[PBEsol] monoclinic Sr2InTaO6 in C2/m, (100) biaxial strain, ε = +3%: elastic strain energy = 21.27 meV atom⁻¹, mean in-plane stress (negative in compression) = 8.249 GPa
[PET-OMat-S (machine-learned potential)] orthorhombic TiTa2NbC4 in Cmmm, applied [100]–[001] shear of +2.25%: elastic strain energy = 4.106 meV atom⁻¹, σ_shear = 5.296 GPa
[PBE+D3(BJ)] Mo2SSe2Te in P3m1, +1.6% biaxial strain in the (0001) plane: elastic strain energy = 6.484 meV atom⁻¹, mean in-plane stress (negative in compression) = 3.280 GPa
[non-SCC DFTB (tight binding)] stishovite (silica) in P42/mnm, +1.5% strain applied along the [100] axis: elastic strain energy = 1.731 meV atom⁻¹, applied uniaxial stress (σ > 0 for tension) = 5.094 GPa
[MACE-MPA-0 (machine-learned potential)] cerussite (lead carbonate) in Pnma, (001) biaxial strain, ε = +2%: elastic strain energy = 1.938 meV atom⁻¹, mean in-plane stress (negative in compression) = 0.994 GPa
[PET-OMat-S (machine-learned potential)] orthorhombic HfNb3N4 in Imm2, +3% equibiaxial strain in (100), other strain components zero: elastic strain energy = 41.26 meV atom⁻¹, mean in-plane stress (negative in compression) = 18.31 GPa
[PBE] monoclinic InAl2N3 in Cm, (100) biaxial strain, ε = -1.6%: elastic strain energy = 6.219 meV atom⁻¹, mean in-plane stress (negative in compression) = -5.026 GPa
[PET-OMAD-S (machine-learned potential)] rhombohedral ZrVC2 in R-3m, -3.6% strain applied along the [11-20] axis: elastic strain energy = 18.12 meV atom⁻¹, applied uniaxial stress (σ > 0 for tension) = -15.44 GPa
[PBEsol] Pd2TeSeS2, sheet, +1% biaxial strain in its plane (remark: doubtful: it includes the strain energy of another functional's geometry): elastic strain energy = 6.591 meV atom⁻¹
[GFN1-xTB (tight binding)] corundum-type gallium oxide, (0001) biaxial strain, ε = +1.2%: elastic strain energy = 2.694 meV atom⁻¹, mean in-plane stress (negative in compression) = 3.407 GPa
[PET-OMat-S (machine-learned potential)] brookite (titanium dioxide), (001) biaxial strain, ε = -1.5%: elastic strain energy = 5.025 meV atom⁻¹, mean in-plane stress (negative in compression) = -4.827 GPa
[PET-MAD-S 1.6 (machine-learned potential)] monoclinic V2W3 in C2/m, +2.4% strain applied along the [001] axis: elastic strain energy = 6.858 meV atom⁻¹, applied uniaxial stress (σ > 0 for tension) = 5.956 GPa
[r2SCAN] α-aluminum hydride, -2% strain applied along the [0001] axis: elastic strain energy = 1.506 meV atom⁻¹, applied uniaxial stress (σ > 0 for tension) = -2.293 GPa
[PET-OMat-S (machine-learned potential)] rhombohedral PbSiS3 in R3c, +1% strain applied along the [0001] axis: elastic strain energy = 0.084 meV atom⁻¹, applied uniaxial stress (σ > 0 for tension) = 0.124 GPa
[PBE] hexagonal La2Au2SnAs in P-6m2, -3% equibiaxial strain in (0001), other strain components zero (remark: doubtful): elastic strain energy = 31.65 meV atom⁻¹
[PET-OMAD-S (machine-learned potential)] trigonal ordered In0.5Ga0.5Sb in P3m1, +3% [1-100] uniaxial strain, lateral dimensions fixed: elastic strain energy = 6.173 meV atom⁻¹, applied uniaxial stress (σ > 0 for tension) = 2.050 GPa
[PBE] tetragonal ordered Sr0.5Ca1.5HgSn in P-4m2, +3% [001] uniaxial strain, lateral dimensions fixed (remark: doubtful): elastic strain energy = 5.525 meV atom⁻¹
[PBEsol] cubic potassium hexafluorosilicate, +3% strain applied along the [111] axis: elastic strain energy = 1.060 meV atom⁻¹, applied uniaxial stress (σ > 0 for tension) = 0.784 GPa
[PBEsol] Mg3ZnS4 in Pm-3m, -2.25% biaxial strain in the (001) plane: elastic strain energy = 10.79 meV atom⁻¹, mean in-plane stress (negative in compression) = -4.524 GPa
[PBE+D3(BJ)] monoclinic Bi2Sb4Se2Te7 in C2/m, +2.4% strain applied along the [010] axis: elastic strain energy = 2.780 meV atom⁻¹, applied uniaxial stress (σ > 0 for tension) = 1.231 GPa
[PBEsol] orthorhombic magnesium germanium nitride in Pna21, +1.5% [001] uniaxial strain, lateral dimensions fixed: elastic strain energy = 2.124 meV atom⁻¹, applied uniaxial stress (σ > 0 for tension) = 4.067 GPa
[MACE-MPA-0 (machine-learned potential)] orthorhombic TiV2W3N6 in Imm2, +1.5% strain applied along the [001] axis: elastic strain energy = 2.948 meV atom⁻¹, applied uniaxial stress (σ > 0 for tension) = 6.505 GPa
[PBEsol] rhombohedral ordered Si0.5Sn0.5 in R-3m, (11-20) biaxial strain, ε = +1%: elastic strain energy = 2.165 meV atom⁻¹, mean in-plane stress (negative in compression) = 1.292 GPa
[MACE-MPA-0 (machine-learned potential)] trigonal HfZrMoN3 in P3m1, +2.4% equibiaxial strain in (0001), other strain components zero: elastic strain energy = 23.34 meV atom⁻¹, mean in-plane stress (negative in compression) = 12.93 GPa
[MEAM (force field)] monoclinic MnFe5Co in Cm, (100) biaxial strain, ε = +1%: elastic strain energy = 2.661 meV atom⁻¹, mean in-plane stress (negative in compression) = 3.570 GPa
[PET-OMat-S (machine-learned potential)] cobalt chloride (CoCl2), atomically thin sheet, in-plane strain: +2.4%, biaxial: elastic strain energy = 6.839 meV atom⁻¹, average in-plane stress σ_2D (+ tensile, − compressive) = 1.257 N/m
[PET-OMat-S+D3(BJ) (machine-learned potential)] trigonal ordered GaSe0.25S0.75 in P3m1, (0001) biaxial strain, ε = +1%: elastic strain energy = 1.867 meV atom⁻¹, mean in-plane stress (negative in compression) = 1.296 GPa
[PET-OMat-S (machine-learned potential)] monoclinic TaNbO5 in C2/m, -2% strain applied along the [010] axis: elastic strain energy = 7.577 meV atom⁻¹, applied uniaxial stress (σ > 0 for tension) = -7.478 GPa
[MACE-MPA-0 (machine-learned potential)] WSeTe, sheet, +2% uniaxial strain in its plane, at right angles to a shortest lattice vector, other dimensions held: elastic strain energy = 4.560 meV atom⁻¹, uniaxial membrane stress (negative in compression) = 2.125 N/m
[SevenNet-0 (machine-learned potential)] orthorhombic Hf2TiCN2 in Imm2, +2.25% equibiaxial strain in (001), other strain components zero: elastic strain energy = 20.56 meV atom⁻¹, mean in-plane stress (negative in compression) = 12.31 GPa
[PET-OMAD-S (machine-learned potential)] orthorhombic VWSi4 in Cmmm, +1% [100] uniaxial strain, lateral dimensions fixed: elastic strain energy = 1.640 meV atom⁻¹, applied uniaxial stress (σ > 0 for tension) = 4.003 GPa
[SevenNet-0 (machine-learned potential)] trigonal CaAl2Si2 in P-3m1, (0001) biaxial strain, ε = +1%: elastic strain energy = 0.929 meV atom⁻¹, mean in-plane stress (negative in compression) = 0.699 GPa